When AgGaCl3Br (P1) (uniaxially strained by +1% along [100]) is calculated with HISS, the calculated band gap is 5.40 eV.

When Al2GeSe (I-42d) is calculated with DFT (r2SCAN), the mean electron effective mass is 0.35 electron masses.